compound, symmetry, theory, calculated spin-orbit-corrected direct band-gap energy [eV]
Rb2XeF8, Imm2, r2SCAN meta-GGA, 3.44